Within r2SCAN+SOC, ordered Ba2.5Ca0.5Mg2 (1 0 1) (space group No. 123) (12.7 Å thick film) is found to have an E_vac − EF of 2.67 eV.
Rh7MoNb8 (space group No. 65) (distant pair) was studied in r2SCAN meta-GGA, where its D(E) averaged from about 0.4 eV below to about 0.4 eV above EF equals 0.785 states/eV per atom.
Within PET-MAD-S 1.6 (machine-learned potential), the (100) surface of IrPd3 (space group I4/mmm) (5.8 Å film) is found to have a specific surface energy of 2.04 J/m^2.
Bi_Hf in PtHfSr2O6 (space group No. 12) (sublattice concentration 1/4) was studied in MACE-MPA-0+D3(BJ) (machine-learned potential), where its substitution energy equals 8.21 eV.
Within PET-OMAD-S (machine-learned potential), VCs2OF5 (space group No. 107) is found to have an elastic modulus C44 of 6.28 GPa, a Poisson's ratio from the Hill-averaged bulk and shear moduli of 0.334, a longitudinal sound velocity vl (polycrystalline) of 2.481 km s⁻¹, a polycrystalline transverse sound velocity of 1.239 km s⁻¹ and a Debye temperature (elastic) of 153.3 K.
Within r2SCAN+SOC, AlAu4Y5 (1 1 0) (space group No. 123) (7.5 Å thick film) (remark: doubtful) is found to have a D(E) averaged from about 0.2 eV below to about 0.2 eV above EF of 0.704 states/eV per atom.
A neutral Cu vacancy in Cu2PtC6N8H6 (space group P-3m1) (69-atom cell) was studied in rVV10 (remark: doubtful: the cell isn't fully relaxed), where its M_tot per cell equals 1 Bohr magnetons and its largest on-site spin moment equals 0.170 Bohr magnetons.
Within N12, the (100) surface of MgZn2SSe2 (space group Imm2) (9.9 Å film) is found to have an electron affinity of 3.34 eV.
2H-SiC (space group P63mc) was studied in TPSS, where its onset of the high-absorption region (α ≥ 10/μm) equals 4.803 eV, its optical reflectance for 589 nm light equals 22.12 %, its real part of the complex refractive index at 589 nm equals 2.776, its absorption index k at 589 nm equals 0.000, its real part of the complex refractive index at 193 nm equals 3.728 and its absorption index k at 193 nm equals 2.182. Experiment gives it a refractive index of 2.6686 (2H, at 500 nm).
Within PET-MAD-S 1.6 (machine-learned potential), ZnAuSc (space group No. 189) is found to have a heat of formation of -0.70 eV per atom.
Within r2SCAN meta-GGA, Lu_Sc in AlB2-type ScB2 (sublattice concentration 1/18) is found to have a substitution energy of 0.53 eV.
Within HSE06 hybrid DFT, SnPt4 (space group No. 87) is found to have a calculated energy gap of 0.00 eV.
V_La (q = 0) in AuNi3La2As4 (space group No. 115) (30 atoms per supercell) was studied in DFT (PBEsol), where its D(E) averaged from about 0.4 eV below to about 0.4 eV above EF equals 0.482 states/eV per atom.
Within CAM-B3LYP, Na_K in SnKF3 (space group No. 11) (sublattice concentration 1/6) (remark: doubtful: it relaxed to a cell whose proportions differ from the given one's by over 8%) is found to have a calculated widest band gap in the vicinity of the Fermi level of 7.446 eV and a calculated energy gap between occupied and unoccupied states of 7.446 eV.
V_S (q = 0) (site 3 of 3) in AlCrLa3S7 (space group No. 173) (24 atoms per supercell) was studied in WC, where its M_tot per cell equals 8 Bohr magnetons and its largest on-site spin moment equals 3.490 Bohr magnetons.
Within r2SCAN meta-GGA, the (100) surface of TiPt8 (space group I4/mmm) (12.4 Å film) is found to have a calculated energy gap of 0.00 eV.